Calculated properties

According to DFT-r2SCAN, monoclinic Ni2PtTe2 (space group P21/m, No. 11) has a G-modulus of 32 GPa and an E of 83 GPa.
According to DFT-r2SCAN, hexagonal Ti48PbSi15 (space group P-6m2, No. 187) has a net magnetization of 0.0 Bohr magnetons per atom.
According to r2SCAN+rVV10, a (0001)-oriented surface of rhombohedral TlSmS2 (space group R-3m, No. 166) (remark: 4f levels left out) has a valence band maximum below the vacuum level of 4.6 eV.
At the the study of a defect (r2SCAN, against HSE06's band edges) level, H at an interstitial site in orthorhombic Cu2SiSeS2 (space group Cmc21, No. 36) shows an E_f(defect) at EF = (EV + EC)/2 for the most favorable chemical potentials of 1.48 eV.
At the DFT-r2SCAN level, orthorhombic TiTaMoC3 (space group Cmcm, No. 63) shows a density ρ of 9.57 g/cm^3, a decomposition energy ΔEd (compound minus competing phases) of 21 meV/atom, an atomisation energy per atom of 7.50 eV atom⁻¹ and a DOS at EF of 0.10 per eV per atom.
At the DFT-r2SCAN level, cubic CsGe (space group P-43n, No. 218) shows a ΔHf of -0.3 eV atom⁻¹.
At the DFT-HSE06 level, tetragonal Zn4NiS5 (space group I-4, No. 82) shows a net magnetization of 0.0 Bohr magnetons per atom.
According to DFT-r2SCAN, Na3FeCrV3O12 (space group Ia-3) has a density ρ of 3.73 g/cm^3, a decomposition energy ΔEd (compound minus competing phases) of 1 meV/atom and an atomisation energy per atom of 5.39 eV atom⁻¹.
At the DFT-HSE06 level, CaY3ZnInSe8 (space group Pmc21) shows a theoretical band-gap energy of 2.6 eV.
According to DFT-r2SCAN, monoclinic Hf3TiO2(AsO4)4 (space group Cm, No. 8) has a ΔHf of -2.4 eV atom⁻¹.
At the DFT-r2SCAN level, monoclinic Zr13N15 (space group C2/m, No. 12) shows a net magnetization of 0.0 Bohr magnetons per atom.
According to DFT-r2SCAN, trigonal Ca3ZnO4 (space group P3121, No. 152) has a net magnetization of 0.0 Bohr magnetons per atom.